Calculated properties

Crystal & Space group & Case & Method & Result & observed \\
\hline
tetragonal Sc₄Ni₄Si₇ & I4/mmm & - & r²SCAN & density 4.80 g/cm³; E_hull (compound itself excluded from the hull) 57 meV/atom; crystal binding energy relative to isolated atoms 5.24 eV atom⁻¹; electronic DOS g(E_F) 0.33 per eV per atom & - \\
hetaerolite (ZnMn₂O₄) & - & - & r2SCAN+rVV10 & density 5.34 g/cm³; E_hull (compound itself excluded from the hull) -28 meV/atom; crystal binding energy relative to isolated atoms 4.90 eV atom⁻¹ & density 5.252 g/cm³ (hetaerolite, X-ray density) \\
monoclinic K₃BeAlS₄ & C2 & - & PBE & density 2.09 g/cm³; E_hull (compound itself excluded from the hull) 15 meV/atom; crystal binding energy relative to isolated atoms 3.67 eV atom⁻¹ & - \\
V5W5Os6 & P1 & no spin & r²SCAN & density 16.60 g/cm³; crystal binding energy relative to isolated atoms 7.16 eV atom⁻¹; electronic DOS g(E_F) 0.79 per eV per atom & - \\
tetragonal Rh₄CuAl₃ & I4/mmm & - & r²SCAN & density 8.84 g/cm³; crystal binding energy relative to isolated atoms 5.47 eV atom⁻¹; electronic DOS g(E_F) 0.34 per eV per atom & - \\
tetragonal ThIrAs & I4₁md & - & PBE & density 12.79 g/cm³; crystal binding energy relative to isolated atoms 6.58 eV atom⁻¹; electronic DOS g(E_F) 0.62 per eV per atom & - \\
rhombohedral Ba₃Pb₃V₄O₁₆ & R3 & - & r²SCAN & density 6.17 g/cm³; crystal binding energy relative to isolated atoms 5.62 eV atom⁻¹ & - \\
HfSiS3 & P21/m & - & r2SCAN+rVV10 & density 4.76 g/cm³; E_hull (compound itself excluded from the hull) 123 meV/atom; crystal binding energy relative to isolated atoms 5.33 eV atom⁻¹; electronic DOS g(E_F) 0.16 per eV per atom & - \\
orthorhombic U₃Co₂Ga₃ & Cmcm & - & r²SCAN & density 11.35 g/cm³; E_hull (compound itself excluded from the hull) 164 meV/atom; crystal binding energy relative to isolated atoms 4.45 eV atom⁻¹; electronic DOS g(E_F) 1.07 per eV per atom & - \\
monoclinic MnO(OH) & Pc & - & r²SCAN & density 4.46 g/cm³; E_hull (compound itself excluded from the hull) 28 meV/atom; crystal binding energy relative to isolated atoms 4.49 eV atom⁻¹ & MnO(OH) (monoclinic, P21/c): density 4.3 g/cm³ (298 K) \\
orthorhombic KGe₂N₃ & Cmc2₁ & - & r²SCAN & density 4.80 g/cm³; E_hull (compound itself excluded from the hull) -69 meV/atom; crystal binding energy relative to isolated atoms 4.09 eV atom⁻¹ & - \\
rhombohedral NaPF₆ & R3̄ & - & r²SCAN & density 3.07 g/cm³; E_hull (compound itself excluded from the hull) 29 meV/atom; crystal binding energy relative to isolated atoms 4.15 eV atom⁻¹ & NaPF6 (Fm-3m): density 2.369 g/cm³ (298 K) \\